{"formula": "In3GaTeSe3", "sg": "Pm", "case": "2D sheet, 2L", "xc": "LDA", "me* [mₑ]": 0.14}
{"formula": "Ge2Si7C", "sg": "Cm", "xc": "r2SCAN", "unit-cell parameter a [Å]": 6.506, "b-axis length [Å]": 3.757, "cell parameter along the c axis [Å]": 15.51, "density [g/cm3]": 3.132, "avg. NN distance rNN [Å]": 2.232, "mean nearest-neighbour (NN) distance of germanium for a coordination number of 4 [Å]": 2.322}